| Compound | Symmetry | System | Method | Result |
|---|---|---|---|---|
| Zr2AlC MAX phase | - | (11-20) surface plane, 6.5 Å film | LDA | density of states within about 0.2 eV of the Fermi energy 0.688 states/eV per atom |
| Ga2PSb | P3m1, No. 156 | - | PW91 | density of states within about 0.2 eV of the Fermi energy 0.056 states/eV per atom |
| RuRh | P-6m2, No. 187 | (11-20) surface plane, 6.7 Å film | RPBE | density of states within about 0.2 eV of the Fermi energy 1.498 states/eV per atom |
| VO2 | - | (100)-oriented film, about 11 Å thick, with S for the outermost O | r2SCAN | density of states within about 0.2 eV of the Fermi energy 0.358 states/eV per atom; spin polarisation of the electronic states near the Fermi level 85.54 %; maximum local spin moment 1.074 μ_B |
| TaMoN | P4/nmm, No. 129 | - | PBE | density of states within about 0.2 eV of the Fermi energy 0.260 states/eV per atom |
| TiNb2MoN4 | P-6m2, No. 187 | (11-20) surface plane, 7.3 Å film | PBEsol | density of states within about 0.2 eV of the Fermi energy 0.675 states/eV per atom |
| RuIrSi4 | R-3m, No. 166 | (11-20) surface plane, 5.7 Å film | PBEsol | density of states within about 0.2 eV of the Fermi energy 0.499 states/eV per atom |
| Ir | - | (001) surface plane, 15.3 Å film | vdW-DF-C09 | density of states within about 0.2 eV of the Fermi energy 1.045 states/eV per atom |